DFT results

transition-state theory on RPBE with rev-vdW-DF2's prefactor gives an isolated Ir adatom on the bare RuAl(110) surface (remark: the same calculation in r2SCAN+rVV10 missed its lab check on barriers) a rate constant k_hop(25 °C) per path, easiest direction of 43 s⁻¹, a rate constant k_hop(100 °C) per path, easiest direction of 6000 s⁻¹, a rate constant k_hop(250 °C) per path, easiest direction of 1.7e+06 s⁻¹ and a rate constant k_hop(400 °C) per path, easiest direction of 3.8e+07 s⁻¹.
r2SCAN+rVV10 gives the reaction GaCl3(g) → GaCl2* + Cl* (dissociative adsorption) at the two atoms of one dimer (bare Ge and bare Ge) on otherwise Cl-terminated Ge(001)-(2×1) (2.56 nm² cell) (remark: the saddle covers only a later part of the step) a transition-state interatomic distance of the Ga–Ge bond made in the reaction of 2.44 angstrom, a transition-state interatomic distance of the Cl–Ge bond made in the reaction of 2.20 angstrom, a TS bond length of the Ga–Cl bond that is cleaved of 3.07 angstrom and a minimum possible magnitude of the imaginary frequency at the saddle point of 37 1/cm.
ωB97M-V//ωB97X-D3(BJ) predicts that gaseous BCl2(NH3) (name: amminedichloroboron) has a B 2p contribution to the orbital from which the electron is removed in vertical ionisation of 40 %, a Cl 3p contribution to the orbital from which the electron is removed in vertical ionisation of 22 %, a B 2s contribution to the orbital from which the electron is removed in vertical ionisation of 17 %, a H 1s contribution to the orbital from which the electron is removed in vertical ionisation of 5 %, a portion of the vertically ionised orbital falling outside the shells occupied in the free atoms of 13 % and a r_rms (ionized orbital, vertical ionization) of 1.7 angstrom.
HSE06 predicts that a vacancy of Hf in HfSiO4 [I41/amd] (net spin 2 μB at charge +2 and 1 μB at charge +1, in a metastable form at charge +1) (remark: from an extrapolated curve; such values missed their lab check) has a reorganisation energy λ for q = +2, starting at the q = +1 equilibrium geometry of 1.26 eV and a SHR in charge state +2, from the geometry of charge state +1 of 31.
dielectric-dependent range-separated hybrid r2SCAN predicts that the Se adatom adsorbed above the outer S atomic plane of free-standing monolayer Janus 2H-WSSe (remark: a charge is only barely stable) has a preferred charge state when the Fermi level lies at the middle of the band gap of 0.00 e, a most positive stable charge state of 1 e and a lowest stable charge state of -1 e.
PBE0-D3(BJ)//ωB97X-D3(BJ) predicts that the gas-phase ion-pair formation e⁻ + Si(NMe2)2 → Si(NMe2)⁺ + NMe2⁻ + e⁻ (remark: not checked against measurements) has a thermochemical onset at 0 K of 9.51 eV.
HSE06 predicts that a missing Si atom in zinc-blende SiGe (an ordered alloy, charge -3, spin 1/2, about C2v symmetry, nucleus: Ge with 3 Si at 2.43 to 2.47 Å, with the most spin, mean of 2 alike) (remark: the isotropic part lacks core polarization) has a ⁷³Ge hyperfine principal value A1 (ordered by increasing magnitude) of -198 MHz, an intermediate-magnitude principal value of the ⁷³Ge hyperfine tensor of -200 MHz and a largest-magnitude principal value of the ⁷³Ge hyperfine tensor of -223 MHz.
r2SCAN predicts that the Mg-Cu pair (Mg(Hf)–Cu(i)) in monoclinic HfO2 [P2_1/c] (in its lowest form at each charge) (remark: not checked against measurements) has a V_rel (q = +1, EF = VBM) of 4.6 Å^3, a V_rel (q = +1, EF = CBM) of 5.5 Å^3, a strain derivative of the defect formation energy, dE_f/dε, for biaxial tension in the (001) plane, q = +1, EF at the VBM of -70 meV/% and a formation energy change per unit tensile strain under [100] uniaxial stress, q = +1, EF at the valence band maximum of -61 meV/%.
RPBE on rescaled r2SCAN geometries gives a freestanding 0.64 nm (110) film of AlIr [Pm-3m] (3 atomic layers, with 7.9 N atoms/nm² adsorbed in an ordered layer on the top face, 300 K, current along [1-10]) (remark: not checked against measurements) a Sharvin conductance per unit width of 5.55 G₀/nm, an area-specific ballistic conductance G_bal/A of 0.669 ×10¹⁵ S/m², a (G_bal/A)/(G_bal/A)_bulk of 2.08, a bulk-normalized conductivity (CRTA, same τ as bulk) of 1.07 and a ballistic conductance relative to the clean film along the same crystal direction of 0.782.
transition-state theory on HSE06-D3(BJ)//r2SCAN+rVV10 gives the reaction OH* + BuSH → SBu* + H2O (BuSH = butanethiol) on amorphous Ta2O5 with 4.7 OH/nm² (1.27 nm² cell, gas at 10 Pa) (remark: r2SCAN+rVV10 missed its lab check on sticking probabilities; a lower path may exist; one patch of a glass that a learned potential made; the slab has a lower form) an Arrhenius activation energy Ea with the adsorbed state as initial state, T = 250 °C of 1.03 eV, a log10 k_fwd (k_fwd in s⁻¹, adsorbed reactant) at 250 °C of 2.4, a log10 kr (reverse reaction, kr in s⁻¹) at 250 °C of 7.0 and a log10 of the probability of reaction per gas-surface collision at 250 °C of -3.7.
r2SCAN gives Bi substituting for Cu at the Σ5 (210)[001] symmetric tilt grain boundary in fcc Cu (one Bi atom per 0.14 nm² of boundary, pulled along its normal at 0 K with the lateral lattice held, 30-site bicrystal 3.6 Å across at its narrowest with boundaries 12 Å apart, strain counted from the clean bicrystal's length) a distance between the Cu-Cu neighbours that the load stretches most (at the highest stress) of 3.79 Å, a radius of the largest void, to the nearest nucleus (at the highest stress) of 2.4 Å and a largest lateral slip between neighbouring atoms (at the highest stress) of 0.2 Å.
HSE06 gives Ag on Si's site in diamond cubic Si [Fd-3m] (charge 0, spin 1/2, about Cs symmetry, nucleus: Si with 4 Si at 2.35 to 2.36 Å, 6.71 Å from the atom with the most spin, mean of 2 alike) (remark: not the lowest state that a search found; not HSE06's ground state; may be spin-contaminated; sensitive to the k-mesh; rough, as it's sensitive to the k-mesh; the isotropic part lacks core polarization) a ²⁹Si A-tensor principal component of least magnitude of -15.7 MHz, a ²⁹Si A-tensor principal component of second-largest magnitude of -16.2 MHz and a ²⁹Si HF tensor principal value Aii (largest in magnitude) of -28.0 MHz.